First-principles data

* HfSe8Ta2Zr (space group C2/m): MS0 calculated E_gap 0.00 eV
* BeCdP4Si2 (space group I-4): M08-SO calculated E_gap 3.99 eV